Computed values

When an isolated pair of neutral Mg and Rb atoms (lowest electronic state found, relative to the separate atoms) is calculated with scalar-relativistic Hartree-Fock (remark: not checked against measurements), the interaction energy ΔE$_{int}$ at 0.2 Å is 8478.0 eV, the interaction energy ΔE$_{int}$ at 0.25 Å is 5309.8 eV, the interaction energy ΔE$_{int}$ at 0.3 Å is 3471.0 eV, the interaction energy ΔE$_{int}$ at 0.35 Å is 2367.2 eV, the interaction energy ΔE$_{int}$ at 0.4 Å is 1684.2 eV and the interaction energy ΔE$_{int}$ at 0.45 Å is 1244.0 eV.
We ran scalar-relativistic ωB97M-V on the Sn + Hg system (two neutral atoms in free space) (ΔE = E$_{pair}$ − ΣE_atom, lowest electronic state identified) (remark: not checked against measurements) and found that its interaction energy ΔE$_{int}$ at 0.4 Å is 8679.1 eV, its interaction energy ΔE$_{int}$ at 0.45 Å is 6062.3 eV, its interaction energy ΔE$_{int}$ at 0.5 Å is 4386.0 eV, its interaction energy ΔE$_{int}$ at 0.6 Å is 2464.9 eV, its interaction energy ΔE$_{int}$ at 0.7 Å is 1428.1 eV and its interaction energy ΔE$_{int}$ at 0.8 Å is 851.1 eV.
When the Sc + Pt system (two neutral atoms in free space) (ΔE = E$_{pair}$ − ΣE_atom, lowest electronic state identified) is calculated with scalar-relativistic Hartree-Fock (remark: not checked against measurements; lacks spin-orbit coupling, which matters here), the interaction energy ΔE$_{int}$ at 1 Å is 146.8 eV, the interaction energy ΔE$_{int}$ at 1.1 Å is 91.26 eV, the interaction energy ΔE$_{int}$ at 1.2 Å is 56.89 eV, the interaction energy ΔE$_{int}$ at 1.3 Å is 35.34 eV, the interaction energy ΔE$_{int}$ at 1.4 Å is 21.59 eV and the interaction energy ΔE$_{int}$ at 1.5 Å is 12.97 eV.
When the Cu + Pd system (two neutral atoms in free space) (ΔE = E$_{pair}$ − ΣE_atom, lowest electronic state identified) is calculated with scalar-relativistic LDA (remark: not checked against measurements), the interaction energy ΔE$_{int}$ at 1.3 Å is 30.58 eV, the interaction energy ΔE$_{int}$ at 1.4 Å is 17.97 eV, the interaction energy ΔE$_{int}$ at 1.5 Å is 9.987 eV, the interaction energy ΔE$_{int}$ at 1.6 Å is 4.952 eV, the interaction energy ΔE$_{int}$ at 1.8 Å is -0.131 eV and the interaction energy ΔE$_{int}$ at 2 Å is -1.926 eV.
When an isolated pair of neutral Ag and Hg atoms (lowest electronic state found, relative to the separate atoms) is calculated with scalar-relativistic r2SCAN (remark: not checked against measurements), the interaction energy ΔE$_{int}$ at 0.9 Å is 486.4 eV, the interaction energy ΔE$_{int}$ at 1 Å is 310.5 eV, the interaction energy ΔE$_{int}$ at 1.1 Å is 201.7 eV, the interaction energy ΔE$_{int}$ at 1.2 Å is 132.4 eV, the interaction energy ΔE$_{int}$ at 1.3 Å is 87.73 eV and the interaction energy ΔE$_{int}$ at 1.4 Å is 58.11 eV.
When the Ge + Ru system (two neutral atoms in free space) (ΔE = E$_{pair}$ − ΣE_atom, lowest electronic state identified) is calculated with scalar-relativistic CCSD(T) (remark: not checked against measurements), the interaction energy ΔE$_{int}$ at 0.9 Å is 241.3 eV, the interaction energy ΔE$_{int}$ at 1 Å is 152.7 eV, the interaction energy ΔE$_{int}$ at 1.1 Å is 96.34 eV, the interaction energy ΔE$_{int}$ at 1.2 Å is 59.76 eV, the interaction energy ΔE$_{int}$ at 1.3 Å is 36.26 eV and the interaction energy ΔE$_{int}$ at 1.4 Å is 21.30 eV.
We ran scalar-relativistic MP2 on the Cd + Hf system (two neutral atoms in free space) (ΔE = E$_{pair}$ − ΣE_atom, lowest electronic state identified) (remark: not checked against measurements) and found that its interaction energy ΔE$_{int}$ at 0.45 Å is 5355.0 eV, its interaction energy ΔE$_{int}$ at 0.9 Å is 404.2 eV and its interaction energy ΔE$_{int}$ at 1 Å is 250.0 eV.
When an isolated pair of neutral Tc and Hf atoms (lowest electronic state found, relative to the separate atoms) is calculated with scalar-relativistic r2SCAN (remark: not checked against measurements; r2SCAN's free Tc atom has a configuration that isn't the lowest in CCSD(T); lacks spin-orbit coupling, which matters here), the interaction energy ΔE$_{int}$ at 1.1 Å is 122.1 eV, the interaction energy ΔE$_{int}$ at 1.2 Å is 71.57 eV, the interaction energy ΔE$_{int}$ at 1.3 Å is 40.78 eV, the interaction energy ΔE$_{int}$ at 1.4 Å is 21.88 eV, the interaction energy ΔE$_{int}$ at 1.5 Å is 10.39 eV and the interaction energy ΔE$_{int}$ at 1.6 Å is 3.623 eV.